Compound & Symmetry & Theory & Enthalpy of formation [eV atom⁻¹] \\
\hline
Hf$_{2}$TaN$_{2}$ & P4/nmm, No. 129 & r²SCAN & -1.52 \\